Computed values

The reaction MoO2Cl2 → MoO2Cl* + Cl* at a full inhibitor layer of pyridine (bound by pyridine → C5H4N* + ½ H2; 5.2 per nm²) on bare cubic TaN(100), distorted (1.54 nm² cell) was studied in rev-vdW-DF2//r2SCAN+rVV10 (remark: not checked against measurements; the ideal slab's distortion is peculiar to this cell; the reference layer relaxed to a lower form), where its energy of the transition state with respect to the separated reactants equals 1.94 eV, its transition-state destabilization by the inhibitor (positive if raised), inhibited minus uninhibited surface at their respective best sites equals 6.86 eV and its energy change of reaction from isolated reactants to adsorbed products equals 0.57 eV.
Within transition-state theory on ωB97M-V//r2SCAN+rVV10, the reaction O-H* + GaCl3 → O-GaCl2* + HCl on amorphous Al2O3 with 7.2 OH per nm² (1.11 nm² cell, gas at 10 Pa) (remark: r2SCAN+rVV10 missed its lab check on sticking probabilities; includes a surface proton's move; one patch of a glass that a learned potential made; other bonds change too; the saddle covers only part of the step; the slab has a lower form) is found to have a log10 of the net turnover frequency in s⁻¹ at 150 °C, neglecting competing reactions of -3.5, a log10 of the net turnover frequency in s⁻¹ at 250 °C, neglecting competing reactions of -0.6, a log10 of the net turnover frequency in s⁻¹ at 350 °C, neglecting competing reactions of 1.5 and a log10 of the net turnover frequency in s⁻¹ at 450 °C, neglecting competing reactions of 2.9.
The reaction Ru(tmm)(CO)3 → Ru(tmm)(CO)2* + CO* (Ru(tmm)(CO)3 = tricarbonyl(trimethylenemethane)ruthenium) at a full inhibitor layer of acetone (bound by acetone → C3H5O* + ½ H2; 4.4 per nm²), less one molecule per cell, on bare Ru(0001) (1.57 nm² cell, gas at 10 Pa) was studied in transition-state theory on r2SCAN+rVV10 (remark: not checked against measurements; a lower path may exist; from a constrained structure, not a true saddle; the inhibitors move aside, over an unknown barrier; the rate leaves out the wait in a deeper state, so may be far too fast; the top may be a constrained point on the way into the layer; with estimated vibrations), where its log10 of the net turnover frequency in s⁻¹ at 150 °C, neglecting competing reactions equals -0.4, its log10 of the net turnover frequency in s⁻¹ at 250 °C, neglecting competing reactions equals -0.5 and its log10 of the net turnover frequency in s⁻¹ at 350 °C, neglecting competing reactions equals -0.5.
Within HSE06-D3(BJ)//r2SCAN+rVV10, the reaction Mo(CO)2(NO)* + H2 → Mo(CO)(NO)(H2)* + CO on Cu2O(100) with 5.6 bridging OH per nm² (a model of copper's native oxide), carrying the product of O-H* + Mo(MeCp)(CO)2(NO) → O-Mo(CO)2(NO)* + MeCpH (1.43 nm² periodic slab model) (remark: not checked against measurements; a higher saddle may lie on the way; the reference surface relaxed to a lower form; the surface rearranged as it relaxed) is found to have an energy of the transition state with respect to the separated reactants of 1.10 eV.
Within ωB97M-V//r2SCAN+rVV10, the reaction O-H* + Ru(EtCp)2 → O-Ru(EtCp)* + EtCpH (Ru(EtCp)2 = bis(ethylcyclopentadienyl)ruthenium) on aminated m-HfO2(001) slab carrying bridge-bonded NH2 (3.8 nm⁻²) and bridge-bonded OH (3.8 nm⁻²) (1.06 nm² periodic slab model) (remark: r2SCAN+rVV10 missed its lab check on barriers; a higher saddle may lie on the way; crowded by its periodic images; the slab has a lower form) is found to have a ΔE‡ (from the adsorbed state) of 2.67 eV and an energy of the transition state with respect to the separated reactants of 1.57 eV.
Within RPBE//r2SCAN+rVV10, the reaction aniline → NHPh* + H* (by N-H scission) on clean CoSi2(111) surface with Si-Co-Si trilayer termination (1.10 nm² periodic slab model) (remark: not checked against measurements) is found to have an energy of the adsorbed products relative to the separated reactants, with surface annealing of -0.35 eV.
Within r2SCAN+rVV10, the reaction Ru(chd)(CO)3 → C9H7O3Ru* + H* (by C-H scission; Ru(chd)(CO)3 = tricarbonyl(1,3-cyclohexadiene)ruthenium) on amorphous WO3 surface bearing 4.1 OH groups per square nanometer, a model of the native oxide on W metal (1.46 nm² periodic slab model) (remark: an unconfirmed saddle; one patch of a glass that a learned potential made) is found to have a Bader charge on the reacting O atom in the transition state of -1.17 e, a Bader charge on the reacting W atom in the transition state of 2.84 e, a Bader charge on the reacting C atom in the transition state of -0.59 e and a Bader charge on the reacting H atom in the transition state of 0.42 e.
The reaction O-H* + Ru(tmm)(CO)3 → O-Ru(CO)3(tmm·H)* (Ru(tmm)(CO)3 = tricarbonyl(trimethylenemethane)ruthenium) on Si0.5Ge0.5(100), with OH on each dimer's Si and H on its Ge, on alternate sides of the row (1.22 nm² cell) was studied in optB88-vdW//r2SCAN+rVV10 (remark: r2SCAN+rVV10 missed its lab check on barriers; a lower path may exist; one random arrangement of the alloy; the saddle covers only part of the step; the saddle may be that of another motion), where its ΔE‡ (from the adsorbed state) equals 0.96 eV and its energy of the transition state with respect to the separated reactants equals 0.23 eV.
The reaction InMe3 → C3H8In* + H* (by C-H scission, on the surface's metal atoms; InMe3 = trimethylindium) at a full inhibitor layer of butanethiol (bound by BuSH → C4H9S* + ½ H2; 5.6 per nm²), less one molecule per cell, on bare TiN(100) surface (1.78 nm² periodic slab model) was studied in rev-vdW-DF2//r2SCAN+rVV10 (remark: not checked against measurements; from a constrained structure, not a true saddle; the reference layer relaxed to a lower form), where its energy of the transition state with respect to the separated reactants equals 2.38 eV and its transition-state destabilization by the inhibitor (positive if raised), inhibited minus uninhibited surface at their respective best sites equals 1.69 eV.
Methoxo(methyl)bis(methylcyclopentadienyl)hafnium adsorbed on SiO2 (amorphous, 4.1 surface F per nm²) (1.45 nm² surface unit cell, gas-phase pressure of 10 Pa) was studied in transition-state theory on r2SCAN+rVV10 (remark: not checked against measurements; one patch of a glass that a learned potential made; the adsorbed molecule has a nearly broken bond; the slab has a lower form), where its log10(equilibrium coverage) of the molecularly adsorbed species at 250 °C, as a fraction of sites and with reactions neglected equals -9.9.
Within transition-state theory on optB88-vdW//r2SCAN+rVV10, the reaction C5H15N2Si* → CH3* + C4H12N2Si* at a full inhibitor layer of tris(dimethylamino)(methyl)silane (bound by SiMe(NMe2)3 → SiC5H15N2* + C2H6N*; 1.3 per nm²) on bare Mo(110) (1.54 nm² cell) (remark: r2SCAN+rVV10 missed its lab check on layers' densities and losses; a higher saddle may lie on the way; the products may lie far above their lowest places; with estimated vibrations) is found to have a log10 of the rate constant of the reverse reaction in s⁻¹ at 250 °C of 8.3.
Within transition-state theory on optB88-vdW//r2SCAN+rVV10, MoO2Cl2 adsorbed on a full inhibitor layer of 3-hexyne (bound by hexyne + H* → C6H11*; 2.8 per nm²) on wurtzite CoO(0001) with 5.7 bridging OH per nm² (a model of cobalt's native oxide) (1.40 nm² cell) (remark: not checked against measurements; this method nearly closes the oxide's gap; with estimated vibrations) is found to have a log10 of the rate coefficient for molecular desorption in s⁻¹ at 250 °C of 11.5 and a log10 of the rate coefficient for molecular desorption in s⁻¹ at 400 °C of 12.7.
Within rev-vdW-DF2//r2SCAN+rVV10, the reaction MoCl5 → MoCl4* + Cl* at a full inhibitor layer of butanethiol (bound by BuSH + OH* → C4H9S* + H2O; 5.8 per nm²), less one molecule per cell, on hydroxylated hexagonal La2O3(0001), with 10.0 OH per nm² (1.20 nm² cell) (remark: not checked against measurements; other bonds change too; the inhibitors move aside, over an unknown barrier; the slab has a lower form; the surface has many forms, and lower ones may exist) is found to have an energy change of reaction from isolated reactants to adsorbed products of -0.04 eV.
The reaction Ru(EtCp)2 → Ru(EtCp)* + EtCp* (Ru(EtCp)2 = bis(ethylcyclopentadienyl)ruthenium) at a full inhibitor layer of 1,2,4-triazole (bound by triazole → C2H2N3* + ½ H2; 5.4 per nm²), less one molecule per cell, on bare Cu(111) (1.48 nm² cell) was studied in rev-vdW-DF2//r2SCAN+rVV10 (remark: not checked against measurements; a product has no bond to the surface, and might desorb; the inhibitors move aside, over an unknown barrier), where its energy change of reaction from isolated reactants to adsorbed products equals 1.44 eV.
Within transition-state theory on r2SCAN+rVV10 (no better than guessing on published processes), the initial uptake of tricarbonyl(2,3-dimethylbutadiene)ruthenium with no inhibitor on bare TiC(100) versus methylated amorphous SiO2 (a model of SiOCH), with 2.8 Si-CH3 and 1.4 OH per nm² (precursor supplied at 10 Pa) (remark: this method missed its lab check on sticking probabilities; first steps on ideal surfaces, not a film's selectivity; one patch of a glass that a learned potential made; the slab may have a lower form; this approach missed its lab check on selectivity; uptake on SiOCH may be too low; uptake on TiC(100) may be too high) is found to have a log₁₀ of the uptake-rate ratio of TiC(100) to SiOCH at 150 °C of 13.3.
Within optB88-vdW//r2SCAN+rVV10, MoO2Cl2 adsorbed on bare β-Mo2N(001) (1.44 nm² periodic slab model) (remark: not checked against measurements; its electronic state is in doubt; r2SCAN+rVV10's magnetism here may be an artefact; the slab has a lower form) is found to have a molecular ΔE_ads (negative for binding) of -5.15 eV.